DFT results

A film with its surfaces parallel to the (110) planes of InP (thickness t ≈ 8 Å) was studied in r2SCAN, where its DOS within ~0.2 eV of E_F equals 0.271 states/eV per atom.